DFT results

| compound | symmetry | system | functional | E_surf [J m-2] |
|---|---|---|---|---|
| AuAg8(110) slab | I4/mmm, #139 | 18.2 Å film | EAM (force field) | 0.91 |
| Cd2Zn3Se5 | R3m | (11-20) surface, 4.1 Å film | r2SCAN | 0.30 |